{"compound": "CrB-type NbB", "space_group": "Cmcm", "system": "+4.5% biaxial strain in the (010) plane", "method": "PET-OMat-S (machine-learned potential)", "strain energy E_s [meV/atom]": 75.13, "mean biaxial stress (tension positive) [GPa]": 21.67}
{"compound": "BaIrNiAg", "space_group": "R3m", "method": "HSE12+SOC", "density of electronic states g(E) within roughly 0.2 eV on either side of the Fermi level [states/eV per atom]": 0.310, "⟨v_F⟩ [10⁵ m/s]": 5.253}
{"compound": "Au2InSb", "space_group": "No. 166", "system": "+0.8% uniaxial strain along [1-100]", "method": "mBEEF", "average volume per atom [Å³ per atom]": 22.4}
{"compound": "BaAs2B2O7", "space_group": "No. 155", "method": "PBEsol", "wavenumber of the lowest-lying optical phonon at the Brillouin zone centre (negative if imaginary) [cm-1]": 76.01, "average electronic part of the relative permittivity": 3.688, "long-wavelength refractive index n_∞ averaged over polarisation directions": 1.920, "refractive index difference n_e − n_o": -0.136}